| Compound | Symmetry | Case | Method | Remark | Result |
|---|---|---|---|---|---|
| amorphous InZnO_x (In/Zn = 5/1) | - | In atom (bonded to 6 O at 2.06 to 2.50 Å), quenched, defect-free, sample ID 7 | r2SCAN with semicore states | such values missed their lab check, which had only other elements; a learned potential made the glass | quadrupole coupling constant C_Q of ¹¹⁵In 297 MHz |
| Zn impurity at the Σ9 (114)[1-10] symmetric tilt grain boundary in face-centered cubic Rh | - | substituting for Rh in the grain-boundary plane, one solute per 1.23 nm² of GB area | r²SCAN | this method missed its lab check | ΔE_seg (bulk Rh substitutional reference, negative = exothermic segregation) -0.23 eV |
| a-InGaZnO (In:Ga:Zn = 1:2:1) | - | Ga atom (bonded to 4 O; 3.05 Å from the defect) at an O vacancy holding one H (charge +1; as H on metal; the missing O was bonded to 1 In and 2 Ga; nearest metals Ga at 1.8 Å, In at 2.3 Å, Zn at 2.8 Å, Zn at 2.8 Å and Zn at 3.1 Å) | r²SCAN | such values missed their lab check; a learned potential made the glass | ⁷¹Ga QCC (C_Q) 8.2 MHz; quadrupolar asymmetry parameter ηQ 0.88 |
| Sc/Mo co-doped orthorhombic Pbcn HfO2 with 12.5% Sc and 6.25% Mo on the cation sites | - | zero external stress, random alloy modelled by one Hf26Sc4Mo2O64 SQS | r²SCAN | not checked against measurements | smallest pseudocubic lattice constant 4.885 Å; second-longest pseudocubic lattice parameter 5.207 Å; longest pseudocubic lattice constant 5.743 Å |
| bare (001) surface of monoclinic HfO2 | - | C atom (bonded to 3 H and C; 2.1 Å above the adsorbate-free surface's top heavy atom; one of 2 alike) of intact adsorbed AlEt3, surface coverage 0.95 nm⁻² | HSE06 ΔSCF on r2SCAN+rVV10 geometries | not checked against measurements; the surface is metastable, as it has a lower form; at best metastable, as a reacted form is lower | C 1s binding energy shift relative to C bonded to 3 H and C in gas-phase AlEt3 -0.58 eV |
| BiSbTe3 | P2/m, monoclinic | As_Te center, ordered alloy, Wyckoff 2n, coordinated by 1 Sb and 2 Bi at an average distance of 3.04 Å | HSE06 + a hydrogenic model with r2SCAN's band mass | an unsure finite-size correction; spin-orbit coupling matters here, and is left out; this method missed its lab check | (0/1-) defect level above the top of the valence band 0.00 eV; (0/1-) defect level below the bottom of the conduction band 0.63 eV |
| hafnium zirconate | Pc, monoclinic | Co_Hf center, polar orthorhombic phase, Hf and Zr in alternate (001) planes, charge 0, spin 5/2, about C1 symmetry, nucleus: O with 1 Co at 2.09 Å, 1 Hf at 2.10 Å and 2 Zr at 2.12 to 2.23 Å, 2.09 Å from the atom with the most spin | HSE | a lower, rearranged state exists | atomic p spin population ρp (PAW sphere) 0.090 electrons |
| amorphous In-Ga-Zn oxide (In:Ga:Zn = 10:1:1) | - | O atom (bonded to 4 In; 3.43 Å from the defect) at an O vacancy (charge +2; the missing O was bonded to 2 In and 1 Zn; nearest metals Zn at 1.9 Å, In at 2.2 Å, In at 2.3 Å, In at 3.2 Å and In at 3.5 Å) | HSE06 on r2SCAN geometries | such values missed their lab check; a learned potential made the glass | nuclear quadrupole coupling constant C_Q of ¹⁷O 3.31 MHz |
| the reaction Si3H8* → SiH3SiH2SiH2* + H* on Si-terminated MnP-type RhSi(011) (axes b < a < c) precovered with 4.4 CH2CHCH2 per nm² | - | 1.58 nm² cell | rev-vdW-DF2 | the layer rearranges into a higher form than its reference, and a lower one may exist | breaking Si-H bond distance at the TS 1.98 Å; ν‡ (magnitude of the imaginary frequency, fixed slab) 236 1/cm; q_ads(TS), net Bader charge 0.05 e; zero-point energy correction to the forward activation energy -0.06 eV |
| bare θ-TaN(0001), ending in Ta | - | surface Ta atom (bonded to H and 3 N; level with the adsorbate-free surface's top heavy atom) beside reacted acetic acid (split into C2H3O (on Ta), O (on Ta) and H (on Ta)), surface coverage 1.12 nm⁻² | PBEsol ΔSCF on r2SCAN+rVV10 geometries | its lab check passed, but had no case like this; the surface is metastable, as it has a lower form; other products may be lower | tantalum 4f7/2 core-electron binding energy shift (ΔCEBE) from the same level in the substrate -0.64 eV |
| TiO2(001) (anatase, hydroxylated, terminal OH at 4.7 nm⁻²) | - | surface O atom (bonded to 2 Ti, and to Mo of the adsorbate; 0.9 Å below the adsorbate-free surface's top heavy atom) beside intact adsorbed MoF6, surface coverage 0.78 nm⁻² | HSE06 ΔSCF on r2SCAN+rVV10 geometries | its lab check passed, but had no case like this; the real surface's full reconstruction is left out; at best metastable, as a reacted form is lower | O 1s BE (vs. E_vac of the adsorbate-free surface, one-point calibration to experiment) 537.18 eV; oxygen 1s core-electron binding energy shift (ΔCEBE) from the same level in the substrate 1.42 eV |
| amorphous GaZnO_x (Ga/Zn = 1/5) | - | O atom (bonded to 4 Zn; 3.59 Å from the defect) at an O vacancy (charge +2; the missing O was bonded to 1 Ga and 3 Zn; nearest metals Zn at 1.8 Å, Zn at 2.1 Å, Zn at 2.3 Å, Ga at 2.5 Å and Zn at 3.2 Å) | r²SCAN | such values missed their lab check; a learned potential made the glass | nuclear quadrupole coupling constant C_Q of ¹⁷O -1.94 MHz; quadrupolar asymmetry parameter ηQ 0.71 |
| wurtzite zinc monoxide | - | Re_Zn center, M_tot = 2 μ_B at q = +3, M_tot = 3 μ_B at q = +2 | HSE06 + one-dimensional multiphonon theory | from an extrapolated curve; such values missed their lab check badly, and real capture can be far faster | direct nonradiative multiphonon electron capture cross section at room temperature, initial charge state +3 4.2e-14 cm²; direct nonradiative multiphonon electron capture cross section at T = 150 K, initial charge state +3 7e-15 cm²; Cn (300 K, direct multiphonon capture, defect charge q = +3 before capture) 9.9e-07 cm³/s; activation energy of the electron capture cross-section near 300 K, charge state +3 0.05 eV |
| bare NiSi(010), in the setting Pnma, whose b is the shortest axis | - | Ni atom (bonded to 4 C, and to Si and 2 Ni of the surface) of intact adsorbed Ni(CO)4, coverage 0.89 per nm² | r2SCAN on r2SCAN+rVV10 geometries | the thin slab distorts; the surface is metastable, as it has a lower form; partly dissociated, with a bond stretched by over 18%; at best metastable, as a reacted form is lower | ground-state QTAIM charge of Ni 0.39 e; net Bader charge of the core-ionized nickel atom, core-hole charge included 0.49 e; adsorbate Bader electron gain in the core-hole state (overstates charge transfer) 0.88 |
| thermal ALD of Co on Co(0001) from Co(Me-amd)2, then B2H6 | - | doses: 10 Pa for 2 s then 100 Pa for 10 s, with 5 s purges, Me-amd: N,N'-dimethylacetamidinate | a mean-field microkinetic model on optB88-vdW//rev-vdW-DF2 (worse than guessing on published processes) | this model missed its lab check; the model has no sink for the precursor's carbon, so any that stays limits growth; saturation is unsure, as dense layers rebuild the surface; no growth of Co, with solid BN favoured; that may be false, as this functional puts deposition too far uphill | net number of Co atoms deposited per unit area per cycle at 100 °C 0.00 atoms/nm² |
| single Ag adatom at a close-packed step of Al(100) | - | - | RPBE | the same calculation in r2SCAN+rVV10 missed its lab check on metal adatoms | Ead at the lower side of the step edge (isolated-atom reference, negative = stable) -2.227 eV |
| adsorbed CH3Cl on Al-terminated NiAl(100) | - | - | r2SCAN+rVV10//rev-vdW-DF2 | the same calculation in rev-vdW-DF2 missed its lab check | adsorption energy E_ads (negative = bound) -0.55 eV; formation energy relative to CH4(g), HCl(g) and H2(g) 0.39 eV |
| gaseous AsMe2(OSiMe3) | - | name: dimethyl(trimethylsiloxy)arsine | binary-encounter-Bethe (BEB) theory on Hartree-Fock orbitals with an ωB97M-V threshold | not checked against measurements | electron-impact total ionization cross section (TICS) at 70 eV 22.4 Å²; electron-impact total ionization cross section (TICS) at 100 eV 21.7 Å²; electron-impact total ionization cross section (TICS) at 200 eV 17.1 Å²; electron-impact total ionization cross section (TICS) at 500 eV 9.91 Å²; electron-impact total ionization cross section (TICS) at 1000 eV 5.98 Å² |
| Si(NHSiH3)2(NH2)-NH2 + HO2⁻ (O-O intact) in aqueous solution, Si-N bond cleavage (silicon nitride cluster model) | - | 3 additional explicit water molecules, 1 M etchant, associative mechanism | ωB97M-V/C-PCM//B3LYP-D4 | this method missed its lab check; in ωB97M-V/SMD it lies below a neighboring minimum, so is no barrier from that side | Gibbs free energy of TS3 (Si-N bond cleavage) relative to the separated reactants at 25 °C 20.6 kJ mol⁻¹ |
| gaseous La(vinyl)3 | - | name: trivinyllanthanum | ωB97X-D3(BJ) | - | zero-point vibrational energy (ZPVE) 3.288 eV |
| amorphous InGaZnO4 quenched at 3 K/ps | - | O atom (neighbours Zn at 1.96 Å (which has 4 O), In at 2.10 Å (6 O), Zn at 2.14 Å (4 O), In at 2.20 Å (5 O)), quenched, defect-free, sample ID 6, 1 eV broadening applied, energy calibrant: measured ZnO peak | r2SCAN with a full core hole | such values missed their lab check; a learned potential made the glass | rising-edge energy at 0.25 Mb in the O K-edge absorption spectrum 531.86 eV; O K-edge XAS intensity-weighted average energy (IWAE, 528–548 eV) 538.32 eV; X-ray absorption peak energy Ep (O K edge, 1st of 3 peaks) 533.3 eV; O K-edge absorption peak energy (2nd of 3 peaks) 537.3 eV; energy of the 3rd of 3 peaks in the O K-edge XAS spectrum 544.6 eV |
| TiO(CH3CH(CH3)O)2/TiN(100) (N/Ti-terminated) | - | - | RPBE//rev-vdW-DF2 | the same calculation in rev-vdW-DF2 missed its lab check | E_f (vs. Ti(s), CH4(g), H2O(g), H2(g)) 1.34 eV |
| process SiH2F(SiH3) + S(O)2(OH)(OOH) → SiH2F(OSiH3) + H2SO4 in the aqueous phase | - | purely implicit solvation in pure water, undissociated molecules at 1 M | ωB97M-V/SMD//B3LYP-D4 | checked against only a few measurements | ΔrG(25 °C) -558.0 kJ mol⁻¹; electronic energy difference ΔEel (products minus reactants) -565.0 kJ mol⁻¹ |
| hafnium(IV) silicate | I41/amd, tetragonal | V_O-Si_Hf pair, charge +2, atom: Si with 6 O at 1.82 to 1.89 Å and 1 Si at 2.66 Å, part of the defect | PBEsol ΔSCF on r2SCAN geometries | such values missed their lab check; the frozen core may make Si's shifts 10 to 20% too large | Si 2p core-level shift relative to the perfect crystal 2.61 eV |